Simulation summary

PtAl₂ [Fm3̄m], fluorite structure, [100] tension at a constant hydrostatic pressure of 4 GPa, other stress components relaxed, stress and strain relative to the hydrostatic state
functional: r²SCAN
remark: past the first instability in r2SCAN
effective elastic modulus of the slowest sound wave at tensile strain ε = 10%: -15.1 GPa
effective elastic modulus of the slowest sound wave at tensile strain ε = 12.5%: -26.9 GPa
effective elastic modulus of the slowest sound wave at tensile strain ε = 20%: -48.8 GPa
effective elastic modulus of the slowest sound wave at tensile strain ε = 32.5%: -108.9 GPa
effective elastic modulus of the slowest sound wave at tensile strain ε = 50%: -30.8 GPa

NiGe [Pnma], MnP-type phase, cell edges b < a < c, stretched along [100] with zero transverse and shear stresses
functional: r²SCAN
effective elastic modulus of the slowest sound wave at tensile strain ε = 22.5%: 6.7 GPa